Calculated properties

Formula, Symmetry, Method, Volume [A^3/atom]
orthorhombic YAl2BN4, "Amm2, no. 38", PBE+D3(BJ), 13.6